Computed values

[r2SCAN+rVV10] HPbSeCl (No. 12), -1.5% biaxial strain in the (001) plane: volume = 24.5 Å³/atom
[GGA-PBEsol] RhAuCu4 (No. 216): resistivity at 300 K = 7.1 μΩ cm
[GGA-PBEsol] RhPt5 (No. 65), +3% biaxial strain in the (010) plane (remark: without LO-TO splitting): highest zone-center phonon = 190 cm-1
[HISS] RuCo2Ni2 (R-3m), +1.6% biaxial strain in the (0001) plane, other dimensions held: density of states within about 0.2 eV of the Fermi level = 0.410 states/eV per atom, spin polarisation near the Fermi level = -39.44 %, largest spin moment on one atom = 1.869 μB
[HSEsol] Cu2TlAlSeS3 (No. 1): volume = 20.5 Å³/atom
[GGA-PBEsol] chalcopyrite MgSnAs2 (No. 122): shear modulus (Hill average) = 21.47 GPa, Young's modulus (Hill average) = 56.53 GPa, elastic constant C11 = 69.70 GPa, elastic constant C12 = 41.62 GPa, elastic constant C13 = 42.62 GPa, elastic constant C33 = 68.07 GPa
[r²SCAN] PbTi4O9 (No. 5): calculated band gap = 3.18 eV
[DD-r2SCANH] CsZnSbBrCl5 (No. 1): calculated band gap = 5.50 eV
[HSE06+BSE] NaCl: refractive index at 589 nm with excitons = 1.776 [experimental value: refractive index = 1.52 (IR window material)]
[r2SCAN+rVV10] Cs3Cu3As2 (No. 166): formation energy = -0.37 eV/atom
[HSE06+BSE] LaCuO2 (P63/mmc), +1% biaxial strain in the (0001) plane (remark: doubtful): binding energy of the lowest direct exciton = 0.721 eV, energy of the lowest bright exciton = 3.331 eV, refractive index at 589 nm with excitons = 2.279
[LDA] Ru3As2 (P-3m1): density of states within about 0.2 eV of the Fermi level = 0.643 states/eV per atom
[optPBE-vdW] Ta3MoN2 (No. 156): density of states within about 0.2 eV of the Fermi level = 0.531 states/eV per atom
[PBEsol+D3(BJ)] InGaNBi (No. 31): calculated band gap = 0.00 eV
[r2SCAN+rVV10] Mo2RuNi (No. 65) (remark: doubtful: it includes the strain energy of another functional's geometry): formation energy = 0.06 eV/atom
[PET-OMat-S (machine-learned potential)] LaYPd4Al2 (No. 187): formation energy = -0.92 eV/atom
[CHGNet 0.3.0 (machine-learned potential)] PbO2 (I4/m), -4.5% uniaxial strain along [110]: energy relative to the unstrained cell = -0.169 meV/atom, uniaxial stress, positive in tension = -0.430 GPa
[PBEsol+D3] ordered Ba0.5Sr0.5O2 (No. 65): formation energy = -2.16 eV/atom
[r²SCAN] Sr2Rh3Al (No. 166), on the lattice of Ca2Rh3Al: resistivity from phonons at 300 K (in the basal plane) = 19.82 μΩ cm, resistivity from phonons at 300 K (along c) = 16.32 μΩ cm, electron-phonon coupling constant λ = 0.273, electrons' mean free path at 300 K = 10.13 nm
[AM05] Ta4Nb3 (P6/mmm), -1.2% biaxial strain in the (0001) plane (remark: doubtful): energy relative to the unstrained cell = 5.282 meV/atom
[WC] Lu4SnC2Sb (P-6m2): density of states within about 0.2 eV of the Fermi level = 0.329 states/eV per atom
[HSE] Al4N2PAs (No. 121): density of states within about 0.2 eV of the Fermi level = 0.083 states/eV per atom
[GGA-PBEsol] Cs2KMoBr4F2 (No. 139): volume = 30.3 Å³/atom
[GGA-PBEsol] BeCd3Te2Se2 (No. 35): volume = 27.7 Å³/atom